Simulation summary

The In–La antisite pair in orthorhombic La₃In₅ [Cmcm, no. 63] (charge: 0) was studied in DFT (r2SCAN), where its formation energy of a pair of neighbouring anti-site defects equals 1.43 eV.